Simulation summary

Ag2BaInSn (Imm2)
functional: DFT (PBEsol)
remark: without LO-TO splitting
highest-frequency Γ mode without LO–TO splitting: 162 cm⁻¹

ordered Cs1.5Rb0.5N3Cl (P4)
functional: r2SCAN meta-GGA
remark: without LO-TO splitting
highest-frequency Γ mode without LO–TO splitting: 2107 cm⁻¹

FTi (R-3m), under biaxial strain of +2% in the (0001) plane, other dimensions fixed
functional: rVV10
remark: without LO-TO splitting
highest-frequency Γ mode without LO–TO splitting: 493 cm⁻¹

CrB-type ScSi (Cmcm), uniaxially strained by -1% along [010]
functional: CHGNet 0.3.0 (machine-learned potential)
remark: without LO-TO splitting
highest-frequency Γ mode without LO–TO splitting: 299 cm⁻¹

CoGeV (P63/mmc)
functional: DFT (PBEsol)
remark: without LO-TO splitting
highest-frequency Γ mode without LO–TO splitting: 302 cm⁻¹

ordered Cs1.5Rb0.5AuP (Pm)
functional: DFT (PBEsol)
remark: without LO-TO splitting
highest-frequency Γ mode without LO–TO splitting: 303 cm⁻¹

Ti3Zn (P63/mmc)
functional: HSE06 hybrid DFT
remark: without LO-TO splitting
highest-frequency Γ mode without LO–TO splitting: 292 cm⁻¹

Pb2HfZrO6 (P1), at 1.5 GPa
functional: HSE06 hybrid DFT
remark: without LO-TO splitting
highest-frequency Γ mode without LO–TO splitting: 788 cm⁻¹